Computed values

* In3 P2 Sb1 (I$\bar{4}$m2), under biaxial strain of -1% in the (110) plane: LDA+SOC elastic strain energy 1.364 meV atom⁻¹, average in-plane normal stress (+ tensile, − compressive) -0.800 GPa
* 1T-platinum diselenide: PBE+D3(BJ) D(E) averaged from about 0.2 eV below to about 0.2 eV above E$_{F}$ 0.239 states/eV per atom, average band velocity magnitude at E$_{F}$ 4.748 10⁵ m/s
* ordered Sc$_{0.75}$In$_{0.25}$N (R$\bar{3}$m), under biaxial strain of +1.6% in the (0001) plane: PBEsol electron band mass 0.44 m_e
* La3FeAl2O9 (P4/mmm): PET-OMat-S (machine-learned potential) (remark: without LO-TO splitting) ω$_{max}$(Γ) 714 cm⁻¹